Q: What does r²SCAN give for ZrTi$_2$Pd [No. 123]?
A: The mean Bader charge (Zr) is 0.09 e, the mean Bader charge (Ti) is 0.74 e and the mean Bader charge (Pd) is -1.58 e.